Calculated properties

According to r²SCAN, monoclinic chromium zirconium sulfide (Cr<sub>2</sub>ZrS<sub>4</sub>) (#12) (temperature: 300 K) (remark: metallic, and in good metals electrons carry most of the heat; the lattice part leaves out scattering by electrons, so may be too high) has a κ<sub>lat</sub> (a axis) of 4.4 W m-1 K-1, a κ<sub>L</sub>,b of 5.2 W m-1 K-1 and a κ<sub>lat</sub> (c axis) of 3.8 W m-1 K-1.

According to r²SCAN, Rb2NaRhH6 (P-3m1) (at 300 K) has a 100 × F<sub>cubic</sub>/F<sub>harmonic</sub> at classical thermal displacements of 21, a percentage share of four-phonon interactions in the scattering of heat-conducting phonons of 10 and a coherences' conductivity κ<sub>C</sub> as a percentage of total lattice thermal conductivity of 6.

According to r²SCAN+U, AlV3O6 (C2) (remark: has imaginary modes; may be too low, without LO-TO splitting) has a maximum phonon frequency of 751 cm⁻¹.

According to HSE, monoclinic SrCoTeO<sub>5</sub> (#15) has an optical dielectric constant of 3.58, a refr. index of 1.89, a birefringence Δn of 0.060, an optical reflectivity at photon energies below E<sub>g</sub> of 0.095 and an electronic contribution to the polarizability of 12.0 Å³ per formula unit.

At the r²SCAN+rVV10 level, orthorhombic SrIn<sub>2</sub>Se<sub>2</sub>S<sub>2</sub> (#66) (temperature: 600 K) shows a median mean free path Λ of thermal energy carriers of 16 nm, a median heat-carrier speed of 1.9 km s⁻¹ and a median heat-carrier lifetime of 8.9 ps.

At the PBEsol + spin-orbit coupling level, cubic intermetallic LiPtGa<sub>2</sub> (#225) shows a bulk resistivity at room temperature of 12.0 μΩ-cm.

According to r²SCAN, Li2CdZrF8 (I-4) has a Li-projected ⟨ω<sub>ph</sub>⟩ of 398 cm⁻¹, a Cd-projected ⟨ω<sub>ph</sub>⟩ of 136 cm⁻¹, a Zr-projected ⟨ω<sub>ph</sub>⟩ of 245 cm⁻¹ and a F-projected ⟨ω<sub>ph</sub>⟩ of 298 cm⁻¹.

According to HSE06 + spin-orbit coupling, electron carriers in triclinic Al<sub>17</sub>O<sub>21</sub>N<sub>3</sub> (#1) has a Seebeck coefficient (1e+18 cm⁻³ doping, 300 K) of -370 uV/K, a Seebeck coefficient (1e+19 cm⁻³ doping, 300 K) of -183 uV/K and a Seebeck coefficient (1e+20 cm⁻³ doping, 300 K) of -54 uV/K.

At the r²SCAN level, cubic CaCu<sub>3</sub>Ge<sub>4</sub>O<sub>12</sub> (#204) shows a saturation magnetisation μ_0M_s of 0.19 T.

According to r²SCAN, Rb2NaAl6F21 (C2) (remark: has imaginary modes; without LO-TO splitting) has a highest Γ-point phonon frequency of 743 cm⁻¹.

According to r²SCAN, orthorhombic Cu<sub>3</sub>VTe<sub>2</sub>S<sub>2</sub> (#35) has a single-axis rms displacement u<sub>rms</sub> (Cu, 298 K) of 0.114 angstrom, a single-axis rms displacement u<sub>rms</sub> (V, 298 K) of 0.083 angstrom, a single-axis rms displacement u<sub>rms</sub> (Te, 298 K) of 0.099 angstrom and a single-axis rms displacement u<sub>rms</sub> (S, 298 K) of 0.099 angstrom.

At the r²SCAN level, trigonal barium zirconium titanium oxide (Ba<sub>3</sub>Zr<sub>2</sub>TiO<sub>9</sub>) (#164) (remark: without LO-TO splitting) shows a highest Γ-point phonon frequency of 783 cm⁻¹.